First-principles data

crystal  symmetry  system  experiment  functional  remark  result
Ta4AlGe  I422  (100) surface, 12.5 Å film  -  rev-vdW-DF2  doubtful: it includes the strain energy of another functional's geometry  surface energy γ 2.81 J m-2
V3Au2  I4/mmm, #139  neutral vanadium antisite on the Au site, 25-atom cell  -  r2SCAN meta-GGA  doubtful  density of electronic states g(E) within roughly 0.4 eV on either side of the Fermi level 0.794 states/eV per atom; degree of spin polarisation around E_F 5.15 %; net magnetic moment of the simulation cell (spin only) 4.256 Bohr magnetons; largest local spin magnetic moment μ_spin 2.236 Bohr magnetons
ZnTe  P6422, #181  substitutional Si impurity at the Zn site (Si_{Zn}), 3.7% Si  undoped ZnTe (F-43m): band gap 2.3 eV (bulk)  r2SCAN meta-GGA  -  calculated largest gap near E_F 0.414 eV; calculated electronic gap between occupied and empty levels 0.414 eV
Bi3InS6  P21/m, #11  (010) surface, 8.0 Å film  -  HSEsol  -  E_vac − E_CBM 4.09 eV
K2Pd3Te4  Fmmm, #69  (001) surface, 6.7 Å film  -  HSE06 hybrid DFT  -  ionization energy 3.88 eV
Sc4Cu3Ag3  Amm2  -  -  MACE-MPA-0 (machine-learned potential)  -  bulk modulus K 82 GPa
ZrNbSi  Pnma, #62  (010) surface, 3.6 Å film  -  r2SCAN meta-GGA  -  average distance from each atom to its closest neighbor 2.592 Å; separation of the film's two opposite outermost atomic planes 1.792 Å; separation of the closest pair of atoms 2.561 Å
reidite (ZrSiO4)  I41/a, #88  -  ZrSiO4 (body-centred tetragonal, I41/amd): band gap 6.5 eV (approximate experimental value)  DSH  -  calculated largest gap near E_F 7.299 eV; calculated electronic gap between occupied and empty levels 7.299 eV
Ca2Rh3AgO8  R3m, #160  neutral Ca vacancy (V_{Ca}) (6-fold site), 56-atom cell  -  r2SCAN meta-GGA  -  mean outward displacement of first-shell atoms from the defect site 0.059 Å; max. displacement of host atoms 0.134 Å
Sc2Ti2Ge2N  I4/mmm, #139  (100) surface, 6.0 Å film  -  r2SCAN meta-GGA  -  vacuum work function 3.74 eV
YScIn2N4  I4/mmm, #139  neutral Y vacancy (V_{Y}), 32-atom cell  -  r2SCAN meta-GGA  -  net magnetic moment of the simulation cell (spin only) 3 Bohr magnetons; largest local spin magnetic moment μ_spin 0.413 Bohr magnetons
Ti6NO  R-3  neutral Ti vacancy, 32-atom cell  -  r2SCAN meta-GGA  -  density of electronic states g(E) within roughly 0.4 eV on either side of the Fermi level 0.737 states/eV per atom